Simulation summary

| formula | functional | remark | kex,down per path (T = 25 °C) [s⁻¹] | kex,down per path (T = 100 °C) [s⁻¹] | kex,down per path (T = 250 °C) [s⁻¹] |
|---|---|---|---|---|---|
| a single Mn adatom at a B step (with a triangular microfacet) of Cu(111) | transition-state theory on RPBE with r2SCAN+rVV10's prefactor | the same calculation in r2SCAN+rVV10 missed its lab check on barriers; the prefactor is assumed, and may be tenfold off | 6.5e+09 | 2e+10 | 6.9e+10 |